Simulation summary

Crystal, System, Method, Remark, ¹⁷O quadrupolar coupling constant C_Q [MHz]
a-InGaZnO₄ obtained at a quenching rate of 270 K ps⁻¹, "O atom (bonded to 2 In, 1 Ga and 1 Zn; 3.92 Å from the defect) at an O vacancy with one H 4.0 Å away (charge +1; as H on metal; the missing O was bonded to 1 In and 2 Zn; the metals nearest to the vacant site are Zn at 1.8 Å, In at 2.2 Å, Zn at 2.3 Å, In at 2.8 Å and Ga at 3.1 Å)", HSE06 on r2SCAN geometries, such values missed their lab check; a learned potential made the glass; includes a lasting rearrangement of the glass, 2.55